Calculated properties

| Crystal | Symmetry | Functional | Result |
|---|---|---|---|
| Sr3Ag2Ga9 | Immm | DFT-r2SCAN | density 6.30 g/cm³; energy above competing phases 41 meV/atom; cohesive energy 3.03 eV/atom; states at Fermi level 0.22 per eV per atom |
| Zr5Rh3 | P63/mcm | DFT-r2SCAN | net magnetic moment 0.00 μB per atom |